r2SCAN+rVV10 run on La₂O₃ in the amorphous state, reaction La-O + CH3OH → La-OCH3 + H-O of one molecule with one La-O bond, at one 2.36 Å bond picked for a low transition state, with the attacked La bonded to 6 O, and the leaving O to 4 La at angles of 98°, 102° and 103° to the bond, in the product (remark: a learned potential made the glass; other bonds change too; the molecule falls apart with no barrier; the attacked bond doesn't fully break) finished: leaving-group distance d(La–O_lg) at the attacked La = 2.60 Å, internuclear distance r between the attacked lanthanum and the oxygen of the attacking molecule = 2.79 Å, d(O_molecule–H_transferred) = 2.88 Å, distance between the leaving-group oxygen and the transferring hydrogen = 0.97 Å
r2SCAN+rVV10 run on La₂Si₂O₇ in the amorphous state, reaction La-O + CH3OH → La-OCH3 + H-O of one molecule with one La-O bond, one representative 2.51 Å bond, the attacked lanthanum having 7 O neighbours and the leaving O having 1 Si and 2 La neighbours at 97° and 136° from the bond, in the reacted configuration (remark: a learned potential made the glass; other bonds change too; the molecule falls apart with no barrier) finished: leaving-group distance d(La–O_lg) at the attacked La = 4.32 Å, internuclear distance r between the attacked lanthanum and the oxygen of the attacking molecule = 2.39 Å, d(O_molecule–H_transferred) = 1.41 Å, distance between the leaving-group oxygen and the transferring hydrogen = 1.05 Å
r2SCAN+rVV10 run on LaAlO₃ in the amorphous state, reaction La-O + CH3OH → La-OCH3 + H-O of one molecule with one La-O bond, representative La–O bond of 2.64 Å, attacked La 7-coordinated by O, leaving O bonded to 2 Al and 1 La at 92° and 113° to the bond, transition state (remark: a learned potential made the glass; other bonds change too; the attacked bond doesn't fully break) finished: leaving-group distance d(La–O_lg) at the attacked La = 3.23 Å, internuclear distance r between the attacked lanthanum and the oxygen of the attacking molecule = 2.37 Å, d(O_molecule–H_transferred) = 1.73 Å, distance between the leaving-group oxygen and the transferring hydrogen = 0.98 Å